At the r²SCAN level, Nb substituting for Ta in Ba3CaTa2O9 (P-3m1) (1 in 6) shows a substitutional energy of 0.72 eV. At the r²SCAN level, a neutral vacant tin site in MgSnC$_2$O$_6$ (R-3, rhombohedral) (40-atom cell, chemical potentials of the pure elements) shows a formation energy of 2.07 eV.